Computed values

DFT-r2SCAN gives monoclinic Ag2NiO2 in C2/m, No. 12 a formation enthalpy of -0.61 eV/atom. r2SCAN+rVV10 gives the (11-20) surface of ZnBe3Te4 in R3m a specific surface energy of 0.49 J/m^2. r2SCAN+rVV10 gives triclinic NaFe2(AsO4)(SO4)2 in P-1, No. 2 a bulk modulus B_0 of 49 GPa. DFT-r2SCAN predicts that orthorhombic MnTiO4 in Cmmm, No. 65 has a net magnetic moment μ of 0.00 μ_B/atom. r2SCAN+rVV10 predicts that trigonal Ag2HfCl6 in P-31m, No. 162 has a formation enthalpy of -1.51 eV/atom. DFT-r2SCAN predicts that the (211) surface of Co4ZnAl3 in Im-3m (no spin) has a vacuum work function of 4.63 eV. DFT-HSE06 gives cubic Nd3Cu3Sb4 in I-43d, No. 220 (remark: 4f levels left out) a theoretical bandgap of 0.47 eV. DFT-r2SCAN gives rhombohedral AIS in R-3m, No. 166 a shear modulus G of 20 GPa and a tensile modulus of 56 GPa. optB86b-vdW gives hexagonal KNbTe2 in P6_3/mmc, No. 194 a net magnetic moment μ of 0.00 μ_B/atom. DFT-r2SCAN gives the (210) surface of Cs6CaGe8 in Pa-3 a specific surface energy of 0.27 J/m^2. DFT-r2SCAN gives the (100) surface of MnOs2 in P2/m a specific surface energy of 2.73 J/m^2. r2SCAN+rVV10 predicts that tetragonal CuInGeSe4 in I-4, No. 82 has a bulk modulus B_0 of 40 GPa. DFT-r2SCAN gives orthorhombic Pd2Hg2PbTe in Cmcm, No. 63 a net magnetic moment μ of 0.00 μ_B/atom. DFT-r2SCAN gives cubic CoRh2Cd in Fm-3m, No. 225 a calculated density of 10.65 g/cc, a ΔE vs. competing phases of 134 meV per atom, an energy of cohesion of 4.12 eV/atom and a total density of states (TDOS) at E_F of 0.94 per eV per atom. DFT-r2SCAN gives RuRh4Pd2Hg3Ga6 in Pmmm a volume of 15.5 Å^3/atom. DFT-PBEsol predicts that tetragonal ZrAg6Al2 in I4/mmm, No. 139 has a volume of 16.9 Å^3/atom.